Formula & Space group & Case & Theory & Energy relative to the unstrained cell [meV/atom] & Uniaxial stress, positive in tension [GPa] \\
\hline
FeCoNi & P3m1 & +1% uniaxial strain along [0001] & MACE-MPA-0 (machine-learned potential) & 0.919 & 2.602 \\